First-principles data

r²SCAN predicts that GdAgGe28Te6Se24 [Pm] has an average volume per atom of 25.3 Å³/atom. r²SCAN gives Ni17CuSn4TeSe3 [P4mm] an average volume per atom of 13.8 Å³/atom. r²SCAN gives S₃Se₄Ta₁₇ [No. 99] an average volume per atom of 18.2 Å³/atom. r2SCAN+D4 predicts that BClS [No. 164] has an average volume per atom of 16.8 Å³/atom. r2SCAN+rVV10 predicts that GeKNi [No. 129] has an average volume per atom of 22.5 Å³/atom. r²SCAN predicts that LiMg4RhF12 [P21] has an average volume per atom of 11.1 Å³/atom. r2SCAN+rVV10 predicts that Rb(HNO3)3(NO3) [R3] has an average volume per atom of 12.9 Å³/atom. r2SCAN+rVV10 predicts that Ta8Nb8InSe6S [Cm] has an average volume per atom of 18.4 Å³/atom.